Computed values

Calculations on Ni on Si's site at the Si core of the Lomer edge dislocation in CSi (space group F-43m) (Burgers vector 1/2⟨110⟩, line along ⟨110⟩, glide plane (001), core structure: 5/7 ring, one defect per 12.3 Å of line) with HSE06 on r²SCAN geometries (remark: the same calculation in r2SCAN missed its lab check in Si; the crystal between the cell's cores is strongly sheared) yield a binding energy to the dislocation (positive if they attract, Fermi level at mid-gap, charge 0 at the core and -1 in the bulk) of 1.05 eV, a binding energy to the dislocation (positive if they attract, charge +1) of 1.65 eV, a binding energy to the dislocation (positive if they attract, charge 0) of 1.24 eV and a binding energy to the dislocation (positive if they attract, charge -1) of 0.91 eV.
With optB88-vdW//rev-vdW-DF2, we obtain for the reaction Rh(MeCp)(chd)* → Rh(chd)* + (MeCp)* on Rh(211) precovered with 7.9 NH per nm² (1.78 nm² cell, chd: 1,3-cyclohexadiene) (remark: the same calculation in rev-vdW-DF2 missed its lab check on clean surfaces' barriers; getting through the layer probably has a higher barrier) an activation barrier from the adsorbed reactant of 0.90 eV and an energy of the transition state relative to the gas-phase reactant of -0.32 eV.
Calculations on F<sub>i</sub>-F<sub>O</sub> in GaInO<sub>4</sub>Zn (space group P2/m) (cations ordered, O site, first shell of 2 Ga + 2 Zn with mean distance 1.99 Å, m<sub>tot</sub> = 2 μB at q = +2 and 1 μB at q = +1, metastable (not lowest-energy) state at q = +1) with DD-r²SCAN (remark: from an extrapolated curve; such barriers missed their lab check, and real ones can be far lower) yield a classical capture barrier from the configuration-coordinate curves (electron capture at charge +2) of 0.84 eV, a Marcus capture barrier (electron capture at charge +2) of 0.81 eV, a classical capture barrier from the configuration-coordinate curves (hole capture at charge +1) of 0.05 eV and a Marcus capture barrier (hole capture at charge +1) of 0.05 eV.
Calculations on the surface reaction H<sub>2</sub>O(ads) + Cl(ads) → HCl(ads) + OH(ads) on Mo(110) bearing 5.3 preadsorbed Cl per nm² (cell cross-section 1.12 nm^2) with harmonic transition-state theory on RPBE//rev-vdW-DF2 (remark: the layer rearranges into a higher form than its reference, and a lower one may exist; the saddle has no imaginary mode on a rigid slab) yield a log10 of the forward rate constant in s⁻¹ (200 °C, per site at unit coverages) of 4.3, a log10 of the forward rate constant in s⁻¹ (300 °C, per site at unit coverages) of 5.9 and a log10 of the forward rate constant in s⁻¹ (400 °C, per site at unit coverages) of 6.9.
Calculations on the aqueous cleavage of the Zr-N bond of Zr(OH)3-NH2 (a cluster model of the oxidised surface of a nitride of Zr) by F⁻ (3 further explicit waters, etchant at 1 mol/L, a path on which the metal first binds the new group) with LC-ωPBE-D3(BJ)/SMD//B3LYP-D4 (remark: this method missed its lab check; includes the metal's uptake of water; the metal may hold too few waters) yield a Gibbs energy of the first transition state relative to the separated reactants (Zr-F forms, 25 °C) of -45.3 kJ/mol.
Calculations on Ag on Zn's site in zinc-blende ZnS (space group F-43m) (in its lowest form at each charge) with DFT-HSE06 (remark: a charge isn't stable at this strain; not checked against measurements) yield a change in formation energy at a hydrostatic volume change of -1.5% (charge +1, Fermi level at the valence band top) of 56 meV, a change in formation energy at -2% biaxial strain in the (001) plane in the most favourable orientation (charge +1, Fermi level at the valence band top) of 2 meV, a change in formation energy at +2% biaxial strain in the (001) plane in the most favourable orientation (charge +1, Fermi level at the valence band top) of -28 meV, a change in formation energy at -1% strain under uniaxial stress along [110] in the most favourable orientation (charge +1, Fermi level at the valence band top) of 44 meV and a change in formation energy at +1% strain under uniaxial stress along [110] in the most favourable orientation (charge +1, Fermi level at the valence band top) of -30 meV.
With PBE0-D3(BJ)/SMD//B3LYP-D4, we obtain for the oxidation of the Si–H bond in the silicon cluster model Si(SiH<sub>3</sub>)<sub>3</sub>–H by HO<sub>2</sub>⁻ in aqueous solution (no additional explicit water molecules, 1 M etchant, stepwise oxidation) (remark: this method missed its lab check; the change with temperature is unreliable; B3LYP-D4 and ωB97M-V disagree, so the saddle may be misplaced; with so few waters the barrier may be far off) a log10 of the Eyring rate per bond in s⁻¹ (80 °C, 1 mol/L of etchant) of 5.0.
Calculations on PF<sub>3</sub>(a) → PF<sub>2</sub>(a) + F(a) on CoSi<sub>2</sub>(110)-Co/Si with r²SCAN+rVV10//rev-vdW-DF2 (remark: not checked against measurements) yield a reaction energy (each species adsorbed separately) of 0.01 eV.
Calculations on a 6-atom Nb cluster on Cu(100) (lowest form found, unreacted with the surface) with DFT-PBEsol (remark: the same calculation in r2SCAN+rVV10 missed its lab check; the program warned about an electronic state) yield a binding energy per atom against free atoms (positive if bound) of 6.46 eV.
With DFT-HSE06, we obtain for Sr<sub>Mg</sub> in Al<sub>2</sub>MgO<sub>4</sub> spinel (remark: a charge may not be stable) an emission width at 300 K (electron capture at charge +1) of 0.80 eV.
With r²SCAN+rVV10, we obtain for a vacuum-separated HfO<sub>2</sub> (100) slab containing 8 cation planes and constructed from the tetragonal structure (space group P42/nmc) (indexing cell 3.6 Å × 3.6 Å × 5.2 Å, O-to-NH substitution density of 1 per 37 Å² per side) (remark: not checked against measurements; it may have no barrier to the lower form; only metastable) a change from the bulk in the spacing between cation layers 1 and 2 (counted from the surface, mean of both faces) of -15.6 %, a change from the bulk in the spacing between cation layers 2 and 3 (counted from the surface, mean of both faces) of 5.2 %, a change from the bulk in the spacing between cation layers 3 and 4 (counted from the surface, mean of both faces) of 0.9 % and a change from the bulk in the spacing between cation layers 4 and 5 (counted from the surface, mean of both faces) of -1.6 %.
With LAK on r²SCAN geometries, we obtain for MgZnO<sub>2</sub>:Ga (Pmc2₁, No. 26) with Ga substituting for 3.12% of the Zn (6.6×10²⁰ cm⁻³) (ordered alloy, neutral dopants in a periodic supercell, undoped r2SCAN lattice parameters, without SOC) (remark: not checked against measurements) a dopant scattering potential for electrons (rms matrix element times cell volume, between states 0.56 Å⁻¹ apart and 0.78 eV from the band edge) of 93 eV Å³.
Calculations on Rh<sub>2</sub>Si (space group Pnma) (Co<sub>2</sub>Si-type cell with c > a > b, [100] shear loading on (010), otherwise stress-free) with DFT-r2SCAN yield a volume change (at 15.8% shear strain) of 1.4 % and a volume change (at 17.5% shear strain) of 1.6 %.
Calculations on a free-standing 0.65 nm thick (111) film of HfN (space group Fm-3m) (atomic layers: 5, termination: Hf on both faces) with DFT-r2SCAN (remark: magnetic here, unlike the bulk, perhaps spuriously) yield a relaxed interlayer spacing (layers 1 and 2 from the top) of 1.336 Å, a relaxed interlayer spacing (layers 2 and 3 from the top) of 1.274 Å and a relaxed interlayer spacing (layers 3 and 4 from the top) of 1.274 Å.
Calculations on Cd diffusion via vacancies in NTi<sub>2</sub> (space group P4<sub>2</sub>/mnm) (substitutional on the Ti site, paired with V_Ti) with RPBE on r²SCAN geometries (remark: not checked against measurements; activation energies built on it missed their lab check) yield a migration barrier (along [001]) of 2.32 eV, a upper bound on the migration barrier (in all three dimensions) of 2.41 eV and a top of the highest hop in which the guest moves (above the lowest guest-vacancy pair) of 0.75 eV.
With HISS + transition-state theory with r²SCAN prefactors, we obtain for interstitial H in amorphous In-Sn-Zn oxide (In:Sn:Zn = 1:1:1) (150-atom sample no. 3) (remark: a learned potential made the glass; the activation energy is too high, to judge by measurements on In-Ga-Zn oxides) an activation energy of the defect's diffusivity (charge +1, 100 to 400 °C) of 1.07 eV and a log10 of the diffusivity's Arrhenius prefactor in cm²/s (charge +1, 100 to 400 °C) of -3.2.
Calculations on a surface Si atom (bonded to 3 N, and to O of the adsorbate; 0.3 Å below the adsorbate-free surface's top heavy atom; Si-N 1.61 to 1.81 Å, Si-adsorbate O 1.78 Å) beside intact adsorbed CO2 on pristine (0001) facet of β-phase Si<sub>3</sub>N<sub>4</sub> (coverage 0.67 × 10¹⁴ cm⁻²) with HSE06 ΔSCF on r²SCAN+rVV10 geometries (remark: its lab check passed, but had no case like this; the surface is metastable, as it has a lower form) yield a core-level Si 2p3/2 binding energy (from the vacuum level of the adsorbate-free surface, calibrated to one measured line) of 107.36 eV and a core-level Si 2p3/2 binding-energy shift (relative to the substrate's own line) of 0.55 eV.
Calculations on diffusion of the Ni vacancy along the coincidence interface of NiAl(110) with N-terminated wurtzite AlN(000-1) (8:11 coincidence cell, rotation angle 12.4°, AlN strained by 3.7% and -2.7%) with DFT-r2SCAN (remark: this method missed its lab check; an idealized interface) yield a migration barrier (along [001]) of 2.40 eV, a migration barrier (along [1-10]) of 2.33 eV, a migration barrier in the easiest direction minus the bulk's of -0.46 eV and a migration barrier in the easiest direction minus the bulk's, plus the segregation energy of -1.70 eV.
With DFT-PBEsol, we obtain for antipolar Pbca-Hf<sub>0.5</sub>Zr<sub>0.5</sub>O<sub>2</sub> with 12.5% of the host cations replaced by gadolinium and 3.12% of the oxygen sites left vacant to compensate (epitaxial constraint: polar phase (111), biaxial strain -2%, orientation of lowest energy for this phase, 1 SQS, Hf<sub>14</sub>Zr<sub>14</sub>Gd<sub>4</sub>O<sub>62</sub>) (remark: not checked against measurements) an energy relative to the polar Pca21 film of 6.4 meV per formula unit.
Calculations on an O atom (bonded to C, and to Pt of the surface) of intact adsorbed HCOOH on clean (111) surface of platinum (coverage 0.94 × 10¹⁴ cm⁻²) with r²SCAN ΔSCF on r²SCAN+rVV10 geometries (remark: not checked against measurements) yield a core-level O 1s binding-energy shift (relative to O bonded to C in gaseous HCOOH, after adding the adsorbate-free surface's work function) of -1.15 eV, an initial-state part of the O 1s shift (relative to O bonded to C in gaseous HCOOH, after adding the adsorbate-free surface's work function) of 2.28 eV and a final-state (screening) part of the O 1s shift (relative to O bonded to C in gaseous HCOOH, after adding the adsorbate-free surface's work function) of -3.43 eV.
Calculations on gaseous CrCp(NH2) (name: amido(cyclopentadienyl)chromium) with binary-encounter-Bethe (BEB) theory on Hartree-Fock orbitals with an ωB97M-V threshold (remark: not checked against measurements) yield a peak total electron-impact ionization cross section of 16.7 Å² and an electron energy at the peak of the ionization cross section of 77 eV.
With B3LYP-D4/C-PCM, we obtain for the first transition state in the aqueous cleavage of the Si-As bond of SiF3-AsH2 (a cluster model of arsenic-doped silicon) by HF (3 further explicit waters, etchant at 1 mol/L, associative path; at this point: Si-F forms and H transfer) a Si-As distance (bond to the leaving group) of 2.345 Å, a magnitude of the imaginary frequency of 140 cm-1, a Si-F distance (forming bond) of 2.430 Å and an angle between the forming bond and the bond to the leaving group of 78 degrees.
With HSE06 ΔSCF on r²SCAN+rVV10 geometries, we obtain for an N atom (in NH4, which has no bond to the surface; bonded to 4 H; donating 3 H bonds to O) of reacted NH3 (turned into NH4 (with H from the slab, with no bond to the surface)) on (0001) face of AlN with three quarters of its outermost aluminum atoms bound to OH and the remainder to H<sub>2</sub>O (coverage 1.00 × 10¹⁴ cm⁻²) (remark: its lab check passed, but had no case like this; the slab has an unscreened polarization field; the surface is metastable, as it has a lower form; the slab's own field lowers the top's lines by roughly 0.55 eV against the substrate's; other products may be lower) a core-level N 1s binding energy (from the vacuum level of the adsorbate-free surface, calibrated to one measured line) of 406.11 eV and a core-level N 1s binding-energy shift (relative to the substrate's own line) of 4.22 eV.
Calculations on Sr<sub>In</sub> in InN with DD-RSH-CAM (remark: a further charge may be stable; this method missed its lab check) yield a highest stable charge of 1 e.
With LAK on r²SCAN geometries, we obtain for an H atom (neighbours Ga at 1.57 Å (which has 3 O), In at 2.03 Å (4 O); nearest O at 2.59 and 2.65 Å) at an O vacancy holding one H (charge -1; as H on metal; the missing O was bonded to 1 In and 2 Ga; nearest metals In at 1.7 Å, Ga at 1.9 Å, Ga at 2.4 Å, In at 3.2 Å and Ga at 3.4 Å) in amorphous In-Ga mixed oxide with a molar In-to-Ga ratio of 2:1 (remark: such values missed their lab check, which had only other elements; a learned potential made the glass; it may ionize in a larger cell; metals trap two of the electrons, and in HSE06 such forms are almost never as stable as charge +1) a quadrupole coupling C_Q of ²H of 0.094 MHz and a field-gradient asymmetry η of 0.09.
With DFT-r2SCAN, we obtain for an extra Ru atom in amorphous GeSe (mean over cells' lowest sites) (remark: not checked against measurements; a learned potential made the glass; a charge between them is left out, as it didn't stay on the guest) a transition level above valence band (+2/0) of 0.19 eV.
With HSE06 on r²SCAN geometries, we obtain for Fd-3m diamond containing 2.8×10²¹ cm⁻³ of substitutional Te (1.56% of all C sites) (without spin-orbit coupling, r2SCAN cell size and shape kept as before doping, periodically spaced neutral dopants, local point group 3m) (remark: not checked against measurements; another form is close in energy, and other methods may prefer it) a calculated mean energy of the impurity band in the gap (above the valence band edge) of 4.06 eV, a calculated bottom of the impurity band in the gap (above the valence band edge) of 3.56 eV, a calculated top of the impurity band in the gap (above the valence band edge) of 4.25 eV, a filling of the impurity band in the gap of 100 %, a share on Te of the impurity band in the gap of 37 % and a share on Te's neighbors of the impurity band in the gap of 33 %.
Calculations on N trapped at a vacancy of C in AlCV<sub>2</sub> (space group P6<sub>3</sub>/mmc) (N at a site neighboring 6 V) with DFT-r2SCAN yield a vibrational energy ħω of N in the fixed host (lowest of three modes) of 68 meV, a vibrational energy ħω of N in the fixed host (middle of three modes) of 74 meV and a vibrational energy ħω of N in the fixed host (highest of three modes) of 74 meV.
Calculations on Sr<sub>Zr</sub>-F<sub>O</sub> in monoclinic O<sub>2</sub>Zr (charge 0, spin 1/2, on the O site with 3 Zr at a mean 2.09 Å, about C1 symmetry, nucleus: Sr with 1 F at 2.30 Å and 6 O at 2.32 to 2.48 Å, part of the defect, 2.38 Å from the atom with the most spin) with r²SCAN on HSE06 geometries (remark: this charge is never the stable one; the isotropic part lacks core polarization) yield an isotropic ⁸⁷Sr hyperfine coupling a of -22.3 MHz and an axial ⁸⁷Sr hyperfine coupling b (A∥ = a + 2b) of -5.54 MHz.
Calculations on the etch step (*Si)2(*SiH)Si(OCH3) + HCl(g) → (*Si)2SiCl(OCH3) + *SiH2 (HCl breaking the Si-Si dimer bond) on Si(100)-2×1 with the dangling bond of every dimer atom saturated by one H (supercell cross-section 1.18 nm²) with transition-state theory on rev-vdW-DF2//r²SCAN+rVV10 (remark: r2SCAN+rVV10 missed its lab check on barriers) yield a log10 of the rate of crossing the barrier in s⁻¹ (from the gas at 1 Torr, per free site, 25 °C) of -10.8, a log10 of the rate of crossing the barrier in s⁻¹ (from the gas at 1 Torr, per free site, 250 °C) of -4.9, a log10 of the rate of crossing the barrier in s⁻¹ (from the gas at 1 Torr, per free site, 600 °C) of -1.6, a log10 of the rate constant of crossing the barrier in s⁻¹ (from the adsorbed state, 25 °C) of -6.7, a log10 of the rate constant of crossing the barrier in s⁻¹ (from the adsorbed state, 250 °C) of 1.6 and a log10 of the rate constant of crossing the barrier in s⁻¹ (from the adsorbed state, 600 °C) of 6.0.
With ωB97M-V//PBE0-D3(BJ), we obtain for the gas-phase reaction TiCl3(NHiPr) → TiCl3(NH2) + propene (remark: not checked against measurements) a Gibbs energy of reaction at 500 K and 1 bar of -11 kJ/mol.
With ωB97X-D3(BJ), we obtain for the encounter complex of the gas-phase protolysis MoO2I2 + (CH3)2NNH2 → MoO2(CH3N(CH3)NH)I + HI (singlet) a H-I distance (bond that the reaction forms) of 2.72 Å and a H-I Mayer bond order (bond that the reaction forms) of 0.06.